DFT results

* substitutionally doped 2H-WSe2 (P63/mmc, Br on Se, site fraction 6.25%, N_Br = 2.0×10²¹ cm⁻³), layered bulk crystal, periodic neutral dopants, pristine r2SCAN+rVV10 cell, no SOC: r²SCAN on r²SCAN+rVV10 geometries (remark: not checked against measurements) shift of the valence band edge on doping (aligned at the host's cores) -0.069 eV, spectral weight kept by the valence band edge 97 %, share of the valence band edge on Br 0.4 %, shift of the conduction band edge on doping (aligned at the host's cores) -0.208 eV, spectral weight kept by the conduction band edge 85 %, share of the conduction band edge on Br 3.8 %